DFT results

Calculations on C2HfN2Nb3 (Pmmm, no. 47) with optB86b-vdW yield an electronic density of states near the Fermi level (within about 0.2 eV) of 0.397 states/eV per atom.
Calculations on PbTi2O5 (C2) with optPBE-vdW yield a formation enthalpy of -2.83 eV/atom.